- cubic Ir in Fm-3m, isolated 1.36 nm thick (110) slab, 10-atomic-layer film with current flowing along [001] at 300 K: PBEsol on rescaled r2SCAN geometries (remark: not checked against measurements) Sharvin conductance per unit width with E_F shifted by -0.2 eV 19.6 G₀/nm, Sharvin conductance per unit width with E_F shifted by -0.1 eV 20.5 G₀/nm, Sharvin conductance per unit width with E_F shifted by +0.1 eV 21.0 G₀/nm, Sharvin conductance per unit width with E_F shifted by +0.2 eV 22.1 G₀/nm